When CsBaF3 in R3c is calculated with PET-MAD-S 1.6 (machine-learned potential), the elastic stiffness constant C44 is 4.35 GPa, the VRH Poisson's ratio is 0.406, the polycrystalline P-wave velocity is 2.958 km s⁻¹, the speed of sound (shear waves, polycrystal) is 1.176 km s⁻¹ and the elastic Debye temperature θ_D is 135.9 K.
We ran PET-OMAD-S (machine-learned potential) on SnSi9 in I-4 and found that its elastic stiffness constant C44 is 55.07 GPa, its VRH Poisson's ratio is 0.269, its Vickers hardness predicted by an empirical model is 6.660 GPa, its polycrystalline P-wave velocity is 6.926 km s⁻¹, its speed of sound (shear waves, polycrystal) is 3.891 km s⁻¹ and its elastic Debye temperature θ_D is 465.9 K.
We ran r2SCAN on ilmenite-type magnesium metastannate and found that its elastic stiffness constant C44 is 78.32 GPa, its highest Γ-point phonon frequency of the simulation cell is 641.0 cm^-1, its VRH Poisson's ratio is 0.275, its polycrystalline P-wave velocity is 7.016 km s⁻¹, its speed of sound (shear waves, polycrystal) is 3.908 km s⁻¹ and its elastic Debye temperature θ_D is 577.7 K.
We ran LDA on MgYPdAu in F-43m and found that its elastic stiffness constant C44 is 19.46 GPa, its VRH Poisson's ratio is 0.409, its polycrystalline P-wave velocity is 3.804 km s⁻¹, its speed of sound (shear waves, polycrystal) is 1.491 km s⁻¹ and its elastic Debye temperature θ_D is 189.9 K.